DFT results

With r2SCAN+rVV10, we obtain for AsH$_3$ on bare, buckled-dimer Si$_{0.5}$Ge$_{0.5}$(100) with p(2×2) periodicity (0.82 intact molecules per nm²) (remark: one random arrangement of the alloy; at best metastable, as a reacted form is lower in r2SCAN+rVV10) a shortest bond length between an As atom of the adsorbate and an Si atom of the surface of 2.42 Å and a largest change in As-H bond length on adsorption of -0.016 Å.